trigonal Sr3Mn2NiO9 (space group P-3m1); PET-OMat-S (machine-learned potential) (remark: doubtful: the cell and its end members may not have kept one structure); formation energy referenced to the Pm-3m phases of SrNiO3 and SrMnO3 -25.62 meV per atom